crystal  space group  method  result
Ca2MnSbO6  P-1  r²SCAN+U  √⟨u²⟩ per Cartesian component for Ca at 0 K 0.048 angstrom; √⟨u²⟩ per Cartesian component for Mn at 0 K 0.037 angstrom; √⟨u²⟩ per Cartesian component for Sb at 0 K 0.028 angstrom; √⟨u²⟩ per Cartesian component for O at 0 K 0.056 angstrom
LiTbO2  Pnma  r2SCAN  √⟨u²⟩ per Cartesian component for Li at 0 K 0.084 angstrom; √⟨u²⟩ per Cartesian component for Tb at 0 K 0.031 angstrom; √⟨u²⟩ per Cartesian component for O at 0 K 0.056 angstrom
ErMoO4F  P21/c  r2SCAN  √⟨u²⟩ per Cartesian component for Er at 0 K 0.031 angstrom; √⟨u²⟩ per Cartesian component for Mo at 0 K 0.034 angstrom; √⟨u²⟩ per Cartesian component for O at 0 K 0.061 angstrom; √⟨u²⟩ per Cartesian component for F at 0 K 0.062 angstrom
Mg3Ti2O7  Cmc21  r2SCAN  √⟨u²⟩ per Cartesian component for Mg at 0 K 0.053 angstrom; √⟨u²⟩ per Cartesian component for Ti at 0 K 0.039 angstrom; √⟨u²⟩ per Cartesian component for O at 0 K 0.055 angstrom